{"compound": "Ti5Os", "space_group": "C2/m", "method": "DFT (r2SCAN)", "modulus of rigidity (G) [GPa]": 75, "E [GPa]": 192}
{"compound": "triclinic BiTiNbO6", "space_group": "P1", "method": "hybrid DFT (HSE06)", "theoretical VBM–CBM gap [eV]": 3.69}
{"compound": "orthorhombic TiGeSi", "space_group": "Cmcm", "method": "DFT (r2SCAN)", "density ρ [g/cm3]": 5.42, "energy relative to competing phases [meV/atom]": 83, "cohesive energy [eV atom⁻¹]": 4.86, "electronic DOS g(EF) [per eV per atom]": 0.28}
{"compound": "orthorhombic Hf3InO", "space_group": "Cmcm", "method": "DFT (r2SCAN)", "modulus of rigidity (G) [GPa]": 61, "E [GPa]": 160}
{"compound": "NaSc2S3", "space_group": "P63/mmc", "method": "DFT (r2SCAN)", "volume per atom [Å3/atom]": 19.4}
{"compound": "monoclinic Sr3Ga2As4", "space_group": "C2/c", "method": "r2SCAN+rVV10", "modulus of rigidity (G) [GPa]": 29, "E [GPa]": 73}
{"compound": "monoclinic ThTi2O6", "space_group": "C2/c", "method": "DFT (r2SCAN)", "maximum directional lattice thermal conductivity at 300 K from the Boltzmann transport equation with r2SCAN [W/mK]": 5.58}
{"compound": "orthorhombic Hg4Te3Se", "space_group": "Pmn21", "method": "r2SCAN+rVV10", "theoretical VBM–CBM gap [eV]": 0.00}
{"compound": "La2BiN", "space_group": "P4/nmm", "method": "PBEsol, harmonic", "lowest zone-centre optic phonon wavenumber calculated with PBEsol (negative when imaginary) [cm-1]": 12, "PBEsol maximum zone-center phonon frequency without the nonanalytic term [cm-1]": 477, "PBEsol-calculated frequency of the lowest-lying cell-doubling phonon (negative for an unstable mode) [cm-1]": -27, "PBEsol minimum phonon frequency ω_min (negative if imaginary, otherwise set to 0) [cm-1]": -27, "maximum phonon frequency (PBEsol) [cm-1]": 503}
{"compound": "hexagonal Mg2Zr3O8(10-12) slab", "space_group": "P63mc", "method": "DFT (r2SCAN)", "surface energy γ [J m⁻²]": 1.26}
{"compound": "pyrochlore Y2Ge2O7", "space_group": "Fd-3m", "method": "DFT (r2SCAN)", "κph,a (300 K, r2SCAN BTE) [W/mK]": 7.83, "b-axis lattice thermal conductivity at 300 K from the Boltzmann transport equation with r2SCAN [W/mK]": 7.83, "κL,c(300 K) from DFT (r2SCAN) + phonon BTE [W/mK]": 7.83, "Λ50 at 300 K (phonon BTE, r2SCAN) [nm]": 56.3, "direction-averaged phonon thermal conductivity of the isotopically pure crystal at 300 K from the Boltzmann transport equation with r2SCAN [W/mK]": 7.89, "relative weight of four-phonon processes in the scattering of heat-conducting phonons at 300 K (r2SCAN Boltzmann transport) [%]": 6.0}
{"compound": "tetragonal Ba10Bi4O3", "space_group": "I4/mmm", "method": "the Boltzmann equation for a metal (r2SCAN, scaled by Ziman's formula, with PBEsol's spin-orbit correction)", "electrical resistivity due to phonon scattering at 77 K in the Ziman approximation, using r2SCAN with any correction for spin-orbit interaction [μΩ cm]": 27.18}
{"compound": "rhombohedral Ba2IrGa", "space_group": "R3m", "method": "r2SCAN+rVV10", "density ρ [g/cm3]": 6.15, "energy relative to competing phases [meV/atom]": -10, "cohesive energy [eV atom⁻¹]": 4.20, "electronic DOS g(EF) [per eV per atom]": 0.92}
{"compound": "tetragonal Sr3InSbO7", "space_group": "I4mm", "method": "HSE06 with spin-orbit coupling", "valley splitting at the valence band maximum (HSE06) [meV]": 0.000}
{"compound": "trigonal SrLaTe2", "space_group": "P-3m1", "method": "r2SCAN+rVV10", "photon-energy span of the optically clear window above the lowest-lying plasmon mode [eV]": 0.00, "width of the spectral range with hyperbolic behavior [eV]": 0.26, "CIELAB chroma": 13, "CIELAB lightness": 43, "CIELAB a*": 6, "b* color value (+ yellow, − blue)": -11}
{"compound": "tetragonal MgHgTe2", "space_group": "I-42d", "method": "r2SCAN+rVV10 with independent particles and HSE06's gap", "polarization anisotropy of the absorption onset [eV]": 0.01, "ε∞ (IPA)": 7.47, "absorption coefficient at 589 nm [per μm]": 4.99}